Calculated properties

Task: estimate the r2SCAN meta-GGA result for Pd$_4$GeSi$_3$ in #6 (remark: doubtful: it includes the strain energy of another functional's geometry).
Answer: heat of formation -0.48 eV/atom